Calculated properties

| Formula | System | Functional | Remark | Reaction energy for dissociation at 0 K [eV] |
|---|---|---|---|---|
| gas-phase dissociation SiEt2Cl2⁻ → SiEt2Cl + Cl⁻ | - | ωB97M-V//ωB97X-D3(BJ) | not checked against measurements; the ion is at best metastable | 1.34 |
| gas-phase dissociation InMe2(OH)⁻ → InMe(OH) + CH3⁻ | - | ωB97M-V//ωB97X-D3(BJ) | not checked against measurements | 3.01 |
| gas-phase dissociation Rh(MeCp)(C2H4)⁻ → Rh(MeCp)⁻ + C2H4 | - | ωB97M-V//ωB97X-D3(BJ) | not checked against measurements | 2.22 |
| the gas-phase dissociation HO2⁺ → O2 + H⁺ | parent molecule: hydroperoxyl radical | ωB97M-V//ωB97X-D3(BJ) | not checked against measurements | 4.27 |
| reaction CHF₂I⁺(g) → CHFI⁺(g) + F(g) | - | ωB97M-V//ωB97X-D3(BJ) | not checked against measurements | 3.22 |
| reaction SnHBr₂⁺(g) → SnBr₂⁺(g) + H(g) | - | ωB97M-V//ωB97X-D3(BJ) | not checked against measurements | 2.64 |
| W(NH₂)₂ + NH₂⁺ product channel in the gas-phase dissociation of W(NH₂)₃⁺ | - | ωB97M-V//ωB97X-D3(BJ) | not checked against measurements; a ground state's spin is unsure | 9.04 |
| gas-phase fragmentation of precursor ion Sn(GeH₃)Cl₃⁺ to product ion SnCl₃⁺ and neutral GeH₃ | - | ωB97M-V//ωB97X-D3(BJ) | not checked against measurements | 1.49 |
| gas-phase dissociation ZnMe2(PMe3)⁺ → ZnMe(PMe3)⁺ + CH3 | - | ωB97M-V//ωB97X-D3(BJ) | not checked against measurements | 0.32 |
| the gas-phase dissociation Si(OMe)2(OtBu)⁺ → Si(OMe)2 + OtBu⁺ (rearranged) | - | ωB97M-V//ωB97X-D3(BJ) | not checked against measurements | 2.85 |
| gas-phase dissociation GeH3Et⁺ → GeH3 + C2H5⁺ | - | ωB97M-V//ωB97X-D3(BJ) | not checked against measurements | 1.76 |
| gas-phase dissociation TaF4(OSiMe3)⁺ (rearranged) → TaF3(OSiMe3) + F⁺ | - | ωB97M-V//ωB97X-D3(BJ) | not checked against measurements | 13.92 |
| removal of one neutral CO fragment from the free FeI(CO)₄⁻ ion to leave FeI(CO)₃⁻ | - | ωB97M-V//ωB97X-D3(BJ) | not checked against measurements; the double hybrid and the other functionals disagree; a ground state's spin is unsure | 0.76 |
| gas-phase dissociation Si(OH)(OtBu)3⁺ → Si(OtBu)3 + OH⁺ | - | ωB97M-V//ωB97X-D3(BJ) | not checked against measurements | 9.97 |
| gas-phase dissociation PCl2(OEt)⁺ → PCl(OEt)⁺ + Cl | - | ωB97M-V//ωB97X-D3(BJ) | not checked against measurements | 1.65 |
| gas-phase dissociation W(O)Me2⁺ → WMe2 + O⁺ | - | ωB97M-V//ωB97X-D3(BJ) | not checked against measurements | 14.00 |
| the gas-phase dissociation HfCl3(dmp)⁺ → HfCl3 + dmp⁺ (rearranged) | dmp: 3-dimethylaminopropyl | ωB97M-V//ωB97X-D3(BJ) | not checked against measurements | 1.13 |
| the gas-phase dissociation PGMEA⁻ (in loosely held pieces) → CH3OCH2C(CH3)OC(O)CH3 + H⁻ | parent molecule: 1-methoxy-2-propyl acetate | ωB97M-V//ωB97X-D3(BJ) | not checked against measurements; the ion is at best metastable | 3.21 |
| reaction WHCl₃⁺(g) → WHCl₂⁺(g) + Cl(g) | - | ωB97M-V//ωB97X-D3(BJ) | not checked against measurements | 4.12 |
| gas-phase dissociation Si(tBu)Cl3⁺ → SiCl3⁺ + tBu | - | ωB97M-V//ωB97X-D3(BJ) | not checked against measurements | 2.03 |
| the gas-phase dissociation TaCl4(NC4H8)⁻ → TaCl3(NC4H8)⁻ + Cl | ligand: pyrrolidino | ωB97M-V//ωB97X-D3(BJ) | not checked against measurements; a ground state's spin is unsure | 4.81 |
| gas-phase dissociation BCl3(SMe2)⁻ (in loosely held pieces) → BCl2(SMe2)⁻ (as loosely held pieces) + Cl | - | ωB97M-V//ωB97X-D3(BJ) | not checked against measurements | 4.52 |
| dissociation of SnBr₃I⁻ into SnBr₂I and Br⁻ in the gas phase | - | ωB97M-V//ωB97X-D3(BJ) | not checked against measurements | 2.27 |
| dissociation of PtOF₂⁻ into PtOF and F⁻ in the gas phase | - | ωB97M-V//ωB97X-D3(BJ) | not checked against measurements; a ground state's spin is unsure | 3.07 |